Calculated properties

compound, case, method, remark, ¹¹⁵In C_Q [MHz]
amorphous In-Zn oxide (In:Zn = 1:1), "In atom (bonded to 4 O at 2.07 to 2.11 Å), defect-free, quenched sample 2", HSE06 on r2SCAN geometries, "such values missed their lab check, which had only other elements; a learned potential made the glass", 249